Computed values

crystal; symmetry; case; functional; result
Sn4SiGe3; Pmm2, no. 25; +6.75% shear strain between [001] and [100]; PET-MAD-S 1.6 (machine-learned potential); lowest optical phonon at the zone centre (negative if imaginary) 39.51 cm⁻¹
Co2ScBSi; Fmm2, no. 42; -; r2SCAN; volume 12 Å³/atom